{"compound": "cluster of 2 Co atoms on the 2×1-reconstructed Si(100) surface with one F adsorbed on each dimer atom", "system": "lowest form found, including any reaction with the surface", "method": "HSE06+D3(BJ)//r2SCAN+rVV10", "remark": "the same calculation in r2SCAN+rVV10 missed its lab check; an atom lies within the surface; it reacts with the surface, and a lower structure may well be missing", "binding energy per atom against isolated adatoms (positive if bound) [eV]": 0.14, "binding energy per atom against free atoms (positive if bound) [eV]": 2.45}
{"compound": "4-atom cobalt cluster on the bare (0001) face of β-Si3N4", "system": "lowest form found, unreacted with the surface", "method": "r2SCAN+rVV10", "remark": "this method missed its lab check; the surface is metastable, as it has a lower form", "binding energy per atom against isolated adatoms (positive if bound) [eV]": -0.03, "energy to detach one atom as an isolated adatom [eV]": 0.03, "binding energy per atom against free atoms (positive if bound) [eV]": 4.56, "energy to split into adsorbed clusters of 2 and 2 atoms [eV]": 0.68}
{"compound": "Mn3 cluster adsorbed on clean GaN(10-10)", "system": "lowest form found, unreacted with the surface", "method": "rev-vdW-DF2", "remark": "the same calculation in r2SCAN+rVV10 missed its lab check", "binding energy per atom against isolated adatoms (positive if bound) [eV]": 0.18, "energy to detach one atom as an isolated adatom [eV]": 0.15, "binding energy per atom against free atoms (positive if bound) [eV]": 2.51}
{"compound": "a 2-atom Rh cluster on chlorinated monoclinic HfO2(-111), with 2.3 terminal Cl and 6.9 bridging Cl per nm²", "system": "lowest form found, including any reaction with the surface", "method": "r2SCAN+rVV10", "remark": "this method missed its lab check; may include a change of the surface itself; an atom lies within the surface; it reacts with the surface, and a lower structure may well be missing", "binding energy per atom against isolated adatoms (positive if bound) [eV]": 0.39}
{"compound": "Sb_3 on α-cristobalite SiO2(101) with 4.9 F/nm²", "system": "lowest form found, unreacted with the surface", "method": "rev-vdW-DF2", "remark": "the same calculation in r2SCAN+rVV10 missed its lab check", "binding energy per atom against isolated adatoms (positive if bound) [eV]": 1.84, "energy to detach one atom as an isolated adatom [eV]": 2.28, "binding energy per atom against free atoms (positive if bound) [eV]": 2.00}
{"compound": "Cu5 cluster on Pt(111)", "system": "lowest form found, unreacted with the surface", "method": "RPBE", "remark": "the same calculation in r2SCAN+rVV10 missed its lab check", "binding energy per atom against isolated adatoms (positive if bound) [eV]": 0.15, "energy to detach one atom as an isolated adatom [eV]": 0.27, "energy per atom relative to the bulk metal [eV]": 0.10, "binding energy per atom against free atoms (positive if bound) [eV]": 2.94, "energy to split into adsorbed clusters of 3 and 2 atoms [eV]": 0.40}
{"compound": "4-atom Ta cluster on the bare α-Al2O3(0001) surface", "system": "lowest form found, unreacted with the surface", "method": "r2SCAN+rVV10", "remark": "this method missed its lab check; the flat form isn't level", "binding energy per atom against isolated adatoms (positive if bound) [eV]": 1.91, "energy to detach one atom as an isolated adatom [eV]": 2.91, "energy per atom relative to the bulk metal [eV]": 2.59, "binding energy per atom against free atoms (positive if bound) [eV]": 5.71, "energy to split into adsorbed clusters of 2 and 2 atoms [eV]": 4.07}
{"compound": "4-atom In cluster on a free-standing MoS2 monolayer with 1/16 of the top-layer S atoms removed", "system": "lowest form found, unreacted with the surface", "method": "DFT (PBEsol)", "remark": "the same calculation in r2SCAN+rVV10 missed its lab check; each separated part has a vacancy of its own; the flat form isn't level", "binding energy per atom against isolated adatoms (positive if bound) [eV]": -0.14, "energy to detach one atom as an isolated adatom [eV]": -0.14, "energy to split into adsorbed clusters of 2 and 2 atoms [eV]": -0.08}
{"compound": "Cu6 cluster on Rh(111)", "system": "lowest form found, unreacted with the surface", "method": "DFT (PBEsol)", "remark": "the same calculation in r2SCAN+rVV10 missed its lab check", "binding energy per atom against isolated adatoms (positive if bound) [eV]": 0.41, "energy to detach one atom as an isolated adatom [eV]": 0.60, "energy per atom relative to the bulk metal [eV]": 0.23, "binding energy per atom against free atoms (positive if bound) [eV]": 3.84, "energy to split into adsorbed clusters of 4 and 2 atoms [eV]": 0.92, "energy to split into adsorbed clusters of 3 and 3 atoms [eV]": 0.84}
{"compound": "Al_4 on monolayer h-BN", "system": "lowest form found, unreacted with the surface", "method": "HSE06+D3(BJ)//r2SCAN+rVV10", "remark": "the same calculation in r2SCAN+rVV10 missed its lab check", "binding energy per atom against isolated adatoms (positive if bound) [eV]": 1.29, "binding energy per atom against free atoms (positive if bound) [eV]": 1.71, "energy to split into adsorbed clusters of 2 and 2 atoms [eV]": 2.13}
{"compound": "a 6-atom Cu cluster on bare GaAs(110)", "system": "lowest form found, unreacted with the surface", "method": "rev-vdW-DF2", "remark": "the same calculation in r2SCAN+rVV10 missed its lab check; an atom lies within the surface; a larger cell may hold a lower, longer shape; rests on an intact structure that is metastable against reacting with the surface", "binding energy per atom against isolated adatoms (positive if bound) [eV]": 0.69, "energy per atom relative to the bulk metal [eV]": 0.82, "binding energy per atom against free atoms (positive if bound) [eV]": 2.78, "energy to split into adsorbed clusters of 4 and 2 atoms [eV]": 0.31, "energy to split into adsorbed clusters of 3 and 3 atoms [eV]": 1.00}
{"compound": "Cu5 cluster on Ru(0001)", "system": "lowest form found, unreacted with the surface", "method": "DFT (PBEsol)", "remark": "the same calculation in r2SCAN+rVV10 missed its lab check", "binding energy per atom against isolated adatoms (positive if bound) [eV]": 0.29, "energy to detach one atom as an isolated adatom [eV]": 0.46, "energy per atom relative to the bulk metal [eV]": 0.17, "binding energy per atom against free atoms (positive if bound) [eV]": 3.91, "energy to split into adsorbed clusters of 3 and 2 atoms [eV]": 0.62}
{"compound": "Ir5 cluster on Co(0001)", "system": "lowest form found, unreacted with the surface", "method": "r2SCAN+rVV10", "remark": "this method missed its lab check; a larger cell may hold a lower, longer shape; rests on an intact structure that is metastable against reacting with the surface", "binding energy per atom against isolated adatoms (positive if bound) [eV]": 0.53, "energy to detach one atom as an isolated adatom [eV]": 0.75, "energy per atom relative to the bulk metal [eV]": 1.20, "binding energy per atom against free atoms (positive if bound) [eV]": 6.38, "energy to split into adsorbed clusters of 3 and 2 atoms [eV]": 1.48}
{"compound": "Ir4 cluster adsorbed on clean MgO(100)", "system": "lowest form found, unreacted with the surface", "method": "rev-vdW-DF2", "remark": "the same calculation in r2SCAN+rVV10 missed its lab check", "binding energy per atom against isolated adatoms (positive if bound) [eV]": 2.43, "energy to detach one atom as an isolated adatom [eV]": 3.74, "energy per atom relative to the bulk metal [eV]": 3.10, "binding energy per atom against free atoms (positive if bound) [eV]": 4.61, "energy to split into adsorbed clusters of 2 and 2 atoms [eV]": 4.53}
{"compound": "Rh3 cluster adsorbed on clean RuO2(110)", "system": "lowest form found, unreacted with the surface", "method": "DFT (PBEsol)", "remark": "the same calculation in r2SCAN+rVV10 missed its lab check; includes a change of the slab's own moment; the slab's magnetism may be an artefact; its magnetic state differs between methods", "binding energy per atom against isolated adatoms (positive if bound) [eV]": 0.81, "energy to detach one atom as an isolated adatom [eV]": 1.27}
{"compound": "Mn_2/c-TaN(100) (clean surface, distorted cubic substrate)", "system": "lowest form found, unreacted with the surface", "method": "RPBE", "remark": "the same calculation in r2SCAN+rVV10 missed its lab check; rests on an intact structure that is metastable against reacting with the surface; a soft, vacancy-free slab, unlike the real crystal", "binding energy per atom against isolated adatoms (positive if bound) [eV]": 0.38, "energy to detach one atom as an isolated adatom [eV]": 0.76, "binding energy per atom against free atoms (positive if bound) [eV]": 1.98}